First-principles data

| formula | space group | case | theory | remark | result |
|---|---|---|---|---|---|
| MgZn2Se3 | I-4m2 | (001) plane strained biaxially by -3% | DFT (r2SCAN) | - | E_strain 9.994 meV/atom; average in-plane stress (tensile positive) -2.297 GPa |
| Sc2GeSb2Te7 | P-3m1 | (0001) biaxial strain, ε∥ = +2%, ε⊥ = 0 | rVV10 | - | E_strain 6.733 meV/atom; average in-plane stress (tensile positive) 1.617 GPa |
| Ca4AsSbO | I4mm | (100) plane strained biaxially by +0.8% | DFT (r2SCAN) | - | E_strain 1.124 meV/atom; average in-plane stress (tensile positive) 0.908 GPa |
| In3Al2GaSb6 | P31m | (0001) plane strained biaxially by +0.75% | DFT-LDA | - | E_strain 1.195 meV/atom; average in-plane stress (tensile positive) 0.811 GPa |
| TeSe3O8 | Ama2 | -3% uniaxial strain along [010] | SCAN+rVV10 | - | E_strain 1.793 meV/atom; tension-positive uniaxial stress -1.115 GPa |
| InGa6P7 | Imm2 | +0.8% biaxial strain in the (001) plane | MACE-MPA-0 (machine-learned potential) | - | E_strain 1.019 meV/atom; average in-plane stress (tensile positive) 0.934 GPa |
| Cs2MgI2Cl2 | I4/mmm | under uniaxial strain of -2.25% in the [100] direction | DFT-LDA | - | E_strain 1.591 meV/atom; tension-positive uniaxial stress -0.679 GPa |
| BeNaAgSiSe4 | I-4 | ε = -2.4% along [110], all other strain components zero | MACE-MPA-0+D3(BJ) (machine-learned potential) | doubtful: it relaxed to a cell whose proportions differ from the given one's by over 8% | E_strain 2.329 meV/atom; tension-positive uniaxial stress -1.470 GPa |
| MgBeGe2P4 | I-4 | (110) plane strained biaxially by +1% | PET-OMAD-S (machine-learned potential) | - | E_strain 1.900 meV/atom; average in-plane stress (tensile positive) 1.513 GPa |
| Ga4NP2As | I-42m | +3.6% shear strain between [110] and [001] | GFN1-xTB (tight binding) | - | E_strain 4.111 meV/atom; shear stress σs 1.827 GPa |
| Mg2CdZn2Se5 | R3m | (0001) biaxial strain, ε∥ = +1.5%, ε⊥ = 0 | DFT (PBEsol) | - | E_strain 4.202 meV/atom; average in-plane stress (tensile positive) 1.744 GPa |
| Heusler MnCo2Sn | - | applied [110]–[001] shear of +3.38% | PET-OMat-S (machine-learned potential) | - | E_strain 5.318 meV/atom; shear stress σs 3.745 GPa |
| Cd2ZnSeTe2 | I-4m2 | applied [001]–[100] shear of +3.6% | rev-vdW-DF2 | - | E_strain 2.729 meV/atom; shear stress σs 0.758 GPa |
| AlBN2 | Pmn2_1 | (100) biaxial strain, ε∥ = +3%, ε⊥ = 0 | DFT (r2SCAN) | - | E_strain 29.75 meV/atom; average in-plane stress (tensile positive) 19.19 GPa |
| HfNb2N | P4/nmm | (001) biaxial strain, ε∥ = +3%, ε⊥ = 0 | hybrid DFT (HSE06) | - | E_strain 35.40 meV/atom; average in-plane stress (tensile positive) 11.76 GPa |
| Mg5SSe4 | Immm | under uniaxial strain of +3.6% in the [010] direction | DFT (r2SCAN) | - | E_strain 7.687 meV/atom; tension-positive uniaxial stress 3.286 GPa |
| InGa3P3Sb | R3m | (0001) biaxial strain, ε∥ = +1%, ε⊥ = 0 | DFT (r2SCAN) | - | E_strain 2.461 meV/atom; average in-plane stress (tensile positive) 1.630 GPa |
| B2AsSb | R3m | +2.4% biaxial strain in the (0001) plane | PBEsol+D3 | - | E_strain 15.71 meV/atom; average in-plane stress (tensile positive) 6.664 GPa |
| chalcopyrite CdGeP2 | - | under uniaxial strain of -1% in the [001] direction | DFT (PBEsol) | - | E_strain 0.399 meV/atom; tension-positive uniaxial stress -0.571 GPa |
| MgZn5O6 | P-3m1 | under uniaxial strain of +1% in the [0001] direction | DFT (r2SCAN) | - | E_strain 0.792 meV/atom; tension-positive uniaxial stress 2.646 GPa |
| Sr6Ca2N4Se | R3m | (0001) plane strained biaxially by +1.6% | r2SCAN+D4 | - | E_strain 3.212 meV/atom; average in-plane stress (tensile positive) 1.178 GPa |
| ZnS | P6_3mc | (0001) plane strained biaxially by +2% | DFT (r2SCAN) | - | E_strain 7.666 meV/atom; average in-plane stress (tensile positive) 3.055 GPa |
| zinc-blende CdSe | F-43m | -3% biaxial strain in the (111) plane | bond-order (force field) | - | E_strain 16.70 meV/atom; average in-plane stress (tensile positive) -3.399 GPa |
| Sn3O4 | P2_1/c | (100) plane strained biaxially by +3.6% | optB86b-vdW | - | E_strain 17.83 meV/atom; average in-plane stress (tensile positive) 4.674 GPa |
| BN | F-43m | +2.4% uniaxial strain along [001] | PBEsol+D3 | - | E_strain 7.809 meV/atom; tension-positive uniaxial stress 17.87 GPa |
| zinc blende CdTe | F-43m | under uniaxial strain of -1.6% in the [110] direction | DFT (r2SCAN) | - | E_strain 1.146 meV/atom; tension-positive uniaxial stress -0.650 GPa |
| 2H-BaNiO3 | P63/mmc | -1% uniaxial strain along [0001] | SevenNet-0 (machine-learned potential) | - | E_strain 0.755 meV/atom; tension-positive uniaxial stress -1.768 GPa |
| Ag2CuSbTe4 | I-42m | under uniaxial strain of +2% in the [100] direction | PET-OMAD-S (machine-learned potential) | - | E_strain 0.736 meV/atom; tension-positive uniaxial stress 0.430 GPa |
| β-WO3 | Pbcn | under uniaxial strain of -0.5% in the [100] direction | DFT (PBEsol) | doubtful: the cells may differ in a second way, such as a distortion that only some of them made, so their differences needn't come from the stated change | E_strain 0.874 meV/atom; tension-positive uniaxial stress 0.642 GPa |
| alpha-Ga2O3 | R-3c | (10-10) plane strained biaxially by -2.4% | DFT (PBEsol) | - | E_strain 13.22 meV/atom; average in-plane stress (tensile positive) -9.240 GPa |
| HgZn4S5 | I-4 | (001) plane strained biaxially by +1.6% | SevenNet-0 (machine-learned potential) | - | E_strain 2.393 meV/atom; average in-plane stress (tensile positive) 1.103 GPa |
| CdHgZn2Se4 | P3m1 | applied [11-20]–[1-100] shear of +6.75% | DFT (PBEsol) | - | E_strain 6.344 meV/atom; shear stress σs 1.176 GPa |